Computed values

Q: What does RPBE//r2SCAN+rVV10 give for the etch step *GaCl + *N + HF(g) + HF(g) → *GaCl-F + *N-H + HF(g), where F is shared with Ga and Ga (HF splitting its H-F bond over GaCl and N, with a second HF as the proton's relay) on GaN(0001) with three Cl for every four top Ga atoms (initial d(N–Ga) = 1.93, 1.94, 1.95, 1.98 Å at one N site, 1.05 nm² supercell) (remark: not checked against measurements; a higher saddle may lie on the way; other bonds change too; the polar slab has an unscreened field; the product isn't quite the equation's; the saddle covers only a later part of the step; the saddle covers only part of the step)?
A: The activation energy of the reverse reaction, measured from an intermediate is 0.78 eV.

Q: What does r2SCAN+rVV10 give for a Ga dangling bond with two Sb and one O back-bond near the Al$_{2}$O$_{3}$/Ga-terminated GaSb(001) interface (0.2 Å into the GaSb from interface 1, the upper cation-terminated (001) face of GaSb against Al2O3, total charge 0, reaction: Ga• + H2O → Ga-OH + H) (remark: one path at one site in one model; more than one step, with one saddle converged; the released atom ends up bonded, not free; the products have a lower arrangement; not checked against measurements)?
A: The barrier height for the reverse reaction is 0.83 eV.

Task: estimate the RPBE//r2SCAN+rVV10 result for the reaction O-Ru(C5H5)* + H2O → O-Ru(OH)* + CpH (co-reactant's ligand exchange; following O-H* + RuCp2 → O-Ru(C5H5)* + CpH; the grafted Ru is bonded to one O and one OH of the surface) on α-cristobalite SiO$_{2}$(101) with 4.9 Q3 silanols (single Si-OH) per nm² (lateral cell area of 1.63 nm²) (remark: r2SCAN+rVV10 missed its lab check on barriers; a lower path may exist; a spin crossing wasn't calculated; the product has a lower form).
Answer: activation energy of the reverse reaction starting from an intermediate 0.62 eV

Task: estimate the rev-vdW-DF2//r2SCAN+rVV10 result for the reaction GaCl3(g) → GaCl2* + Cl* (dissociative adsorption; GaCl2 goes to the N atom and Cl to the Al atom) at two bonded surface atoms (bare Al and bare N) on clean AlN (10$\bar{1}$0) (lateral cell area of 1.23 nm²) (remark: r2SCAN+rVV10 missed its lab check on barriers; a higher saddle may lie on the way; the saddle covers only a later part of the step; the saddle covers only part of the step; the saddle may be that of another motion).
Answer: activation energy for the back reaction 0.25 eV